{"compound": "ordered In₀.₅Ga₀.₅Se", "space_group": "#156", "system": "+3% shear, axes [112̄0] and [0001]", "method": "rVV10", "lowest optical phonon frequency at Γ (imaginary shown as negative) [cm^-1]": 17.10}
{"compound": "Na₄BaAs₂", "space_group": "#166", "method": "r2SCAN", "lowest optical phonon frequency at Γ (imaginary shown as negative) [cm^-1]": 62.40}
{"compound": "α-tin monosulfide", "space_group": "#62", "system": "[010] axis strained uniaxially by -0.75%", "method": "PET-MAD-S 1.6 (machine-learned potential)", "lowest optical phonon frequency at Γ (imaginary shown as negative) [cm^-1]": 33.73}
{"compound": "rhombohedral bismuth telluride", "system": "uniaxial strain ∥ [112̄0]: +3%, transverse dimensions constant", "method": "r²SCAN+D3(BJ)", "lowest optical phonon frequency at Γ (imaginary shown as negative) [cm^-1]": 35.92}
{"compound": "Ti₃Mo₅", "space_group": "#229", "method": "PET-OMat-S (machine-learned potential)", "lowest optical phonon frequency at Γ (imaginary shown as negative) [cm^-1]": 146.7}
{"compound": "NaTaN2", "space_group": "R-3m", "method": "PET-OMAD-S (machine-learned potential)", "lowest optical phonon frequency at Γ (imaginary shown as negative) [cm^-1]": -79.52}
{"compound": "HfPdAgAl", "space_group": "F-43m", "system": "at 10 GPa", "method": "LDA", "lowest optical phonon frequency at Γ (imaginary shown as negative) [cm^-1]": 119.5}
{"compound": "Ag2HgGaF6", "space_group": "C2/m", "method": "r2SCAN", "lowest optical phonon frequency at Γ (imaginary shown as negative) [cm^-1]": 35.43}
{"compound": "Ba₃TiSe₅", "space_group": "#140", "system": "lattice fixed to that of Ba₃SiSe₅", "method": "PBEsol", "lowest optical phonon frequency at Γ (imaginary shown as negative) [cm^-1]": 42.80}
{"compound": "barium calcium tungstate", "space_group": "#12", "system": "uniaxial strain ∥ [001]: +2%, transverse dimensions constant", "method": "PBEsol", "lowest optical phonon frequency at Γ (imaginary shown as negative) [cm^-1]": 40.12, "direction-averaged optical dielectric constant": 4.562, "polarization-averaged long-wavelength refractive index": 2.136}
{"compound": "CaCd₃ZnTe₅", "space_group": "#160", "method": "PET-OMat-S (machine-learned potential)", "lowest optical phonon frequency at Γ (imaginary shown as negative) [cm^-1]": 10.96}
{"compound": "RbScO₂", "space_group": "#122", "system": "at 3 GPa", "method": "r²SCAN+D3(BJ)", "lowest optical phonon frequency at Γ (imaginary shown as negative) [cm^-1]": 88.06, "direction-averaged optical dielectric constant": 3.152, "polarization-averaged long-wavelength refractive index": 1.776, "ne − no": -0.054}
{"compound": "RbKCdO₂", "space_group": "#107", "method": "r2SCAN", "lowest optical phonon frequency at Γ (imaginary shown as negative) [cm^-1]": 62.83, "lattice thermal conductivity (κxx + κyy + κzz)/3 at 300 K [W/m·K]": 1.728, "in-plane (⊥ c) lattice thermal conductivity at 300 K [W/m·K]": 1.562, "phonon thermal conductivity along the c-axis at 300 K [W/m·K]": 2.061, "Tr(κL)/3 at 300 K with zero isotopic mass variance [W/m·K]": 1.736}
{"compound": "TiNi₅", "space_group": "#65", "system": "[001] axis strained uniaxially by -1%", "method": "PBEsol", "lowest optical phonon frequency at Γ (imaginary shown as negative) [cm^-1]": 181.8}
{"compound": "Ni2AuSn2", "space_group": "P3m1", "method": "HSE12", "lowest optical phonon frequency at Γ (imaginary shown as negative) [cm^-1]": 69.27}
{"compound": "Eu₂O₂Se", "space_group": "#164", "system": "uniaxial strain ∥ [112̄0]: -3%, transverse dimensions constant", "method": "PBEsol", "lowest optical phonon frequency at Γ (imaginary shown as negative) [cm^-1]": 99.17}